DFT results

| Formula | Space group | Case | Method | Remark | Ionization energy [eV] |
|---|---|---|---|---|---|
| Cd4HgSe2Te3 | R3m | (010) surface, 4.5 Å film | SG4 | - | 5.33 |
| PRuS(100) surface | No. 14 | 5.3 Å film | HSE06 | - | 5.20 |
| Ca2SF2 | P-3m1 | (11-20) surface, 9.7 Å film | r2SCAN+D3(BJ) | - | 4.77 |
| CdZn4Se3Te2 | Imm2 | (010) surface, 8.4 Å film | PBEsol | - | 5.12 |
| AsBa2GaSn(010) surface | No. 11 | 4.6 Å film | HSE06 | - | 3.65 |
| FH2K3(100) surface | No. 71 | 3.9 Å film | PBEsol | - | 3.61 |
| Hg4ZnSe2Te3 | Imm2 | (100) surface, 6.6 Å film | PBEsol+D3 | - | 4.98 |
| As2STe2 | No. 166 | 2D sheet, 2 layers | rVV10 | - | 5.07 |
| PdPt3Se8 | - | 2D sheet | HSE06 | - | 6.06 |
| CdZn3Te4 | R3m | (11-20) surface, 6.5 Å film | PBEsol+D3 | - | 5.33 |
| CsSbSn(110) surface | No. 12 | 8.4 Å film | WC | - | 3.49 |
| Ba2Bi2Sn(100) surface | No. 36 | 9.4 Å film | HSE06 | - | 3.14 |
| BaSeS | Cmcm | sheet, 1 layer | rev-vdW-DF2 | - | 4.94 |
| InSSbSn(11-20) surface | No. 160 | 9.5 Å film | r²SCAN | - | 4.82 |
| ordered MoS0.5Te1.5 | - | 2D sheet | HSE12 | doubtful | 5.74 |
| Ga3N2P(110) surface | No. 36 | 10.2 Å film | HSE06 | - | 6.29 |
| KNbO3(10-11) surface | No. 148 | 9.1 Å film | PBEsol | - | 5.88 |
| CdK2S4Sn(100) surface | No. 82 | 14.5 Å film | vdW-DF2 | - | 6.00 |
| ordered Sn0.5Ge0.5Te | No. 26 | 2D sheet, 2 layers | rVV10 | doubtful: the cells may differ in a second way, such as a distortion that only some of them made, so their differences needn't come from the stated change | 4.20 |
| AlHg2KS4(100) surface | No. 23 | 12.8 Å film | HSE06 | - | 6.67 |
| BaLaAgS3 | P21/m | (010) surface, 8.5 Å film | BLYP | - | 4.18 |
| ordered Ba0.5Ca0.5S(11-20) surface | No. 194 | 8.3 Å film | r²SCAN | - | 4.15 |
| Au2BrCs3(110) surface | No. 123 | 5.9 Å film | r²SCAN | - | 3.96 |
| Bi2O3(010) surface | No. 60 | 7.8 Å film | HSE06 | - | 5.51 |